second transition state in the aqueous oxidation of the Ge-Ge bond of Ge(OGeH3)3-GeH3 (a cluster model of germanium under its native oxide) by HO2⁻, 3 further explicit waters, etchant at 1 mol/L, multistep oxidation; at this point: Ge-O forms, Ge-Ge breaks and O-O breaks
functional: B3LYP-D4/C-PCM
Ge–Ge(leaving group) distance: 2.599 Å
imaginary frequency (absolute value): 495 cm⁻¹

first transition state in the aqueous cleavage of the Ge-Ge bond of Ge(GeH3)2(OH)-GeH3 (a cluster model of germanium) by HF with H3O⁺, 3 further explicit waters, etchant at 1 mol/L, its parts already together, associative path; at this point: Ge-F forms and H transfer
functional: B3LYP-D4/C-PCM
remark: a structure keeps a stray imaginary mode
Ge–Ge(leaving group) distance: 2.443 Å
imaginary frequency (absolute value): 75 cm⁻¹
Ge···F distance for the bond being formed: 2.352 Å
∠(forming bond, bond to LG): 84 deg

second transition state in the aqueous cleavage of the Ge-Ge bond of Ge(GeH3)(OH)2-GeH3 (a cluster model of germanium) by F⁻, 4 further explicit waters, etchant at 1 mol/L, associative path; at this point: Ge-Ge breaks
functional: B3LYP-D4/C-PCM
Ge–Ge(leaving group) distance: 3.556 Å
imaginary frequency (absolute value): 54 cm⁻¹